{"formula": "WSiC2", "sg": "Pmn21", "xc": "r2SCAN meta-GGA", "electronic density of states near the Fermi level (within about 0.2 eV) [states/eV per atom]": 0.439}
{"formula": "AlCuNb2", "sg": "Pmmm", "case": "(001) plane strained biaxially by +2%, remaining dimensions unchanged", "xc": "DFT (PBEsol)", "electronic density of states near the Fermi level (within about 0.2 eV) [states/eV per atom]": 0.685, "mean carrier speed at the Fermi energy [10⁵ m/s]": 3.700, "strain-induced change in total energy [meV atom⁻¹]": 13.11, "mean in-plane stress (negative in compression) [GPa]": 6.730}